crystal & space group & system & method & result \\
\hline
ordered In$_{0.8}$Ga$_{0.2}$N & I$\bar{4}$ & gap: HSE06, wavelength: 193, period: 100, width: 30, height: 150 & r²SCAN with the gap of HSE06, with independent particles & n (film, λ = 193 nm) 2.46; 193 nm k value of the film 1.07 \\
alpha-aluminum orthoarsenate (10$\bar{1}$2) & - & - & r2SCAN & ionization energy 8.16 eV \\
β-diplatinum silicide & - & - & G0W0 from r²SCAN & τ$_e$ at 2 eV (G₀W₀) 21.7 fs; G0W0 electron inelastic mean free path at 2 eV 14.1 nm; G0W0 electron inelastic mean free path at 5 eV 2.4 nm; G0W0 hole lifetime at 2 eV 14.4 fs; hole IMFP at 2 eV (G0W0) 2.1 nm \\
Ca$_3$Al$_2$TiSi$_3$O$_{13}$F$_2$ & P$\bar{1}$ & - & HSE06 & theoretical VBM–CBM gap 4.93 eV \\